Calculated properties

Compound  Case  Functional  Remark  gas-phase ΔE_el part of the activation Gibbs energy at 25 °C [kJ mol⁻¹]  Continuum solvation term of the activation Gibbs energy ΔG‡ at 25 °C [kJ mol⁻¹]  ΔZPE‡ at 25 °C [kJ mol⁻¹]  Thermal enthalpy term ΔH‡_therm of the Gibbs energy of activation at 25 °C [kJ mol⁻¹]  Entropic barrier −TΔS‡ at 25 °C [kJ mol⁻¹]
the aqueous cleavage of the Si-N bond of SiF2-NH in the ring SiF2NH(SiH2NH) (a cluster model of silicon nitride) by HF2⁻  3 further explicit waters, etchant at 1 mol/L, associative path  ωB97M-V/SMD//B3LYP-D4  this method missed its lab check; rough, as its top isn't a saddle; ωB97M-V's Si-N barriers are far below those from measured etch rates  -62.0  36.2  5.9  3.7  42.7
Si etch reaction in which HF₂⁻(aq) accompanied by NH₄⁺(aq) cleaves the Si-Si bond of the model cluster SiH₂(OH)-SiH₃  3 additional explicit water molecules, 1 M preassociated etchant, associative pathway  ωB97M-V/SMD//B3LYP-D4  this method missed its lab check; rough, as its top isn't a saddle  45.7  -21.1  1.4  1.8  44.9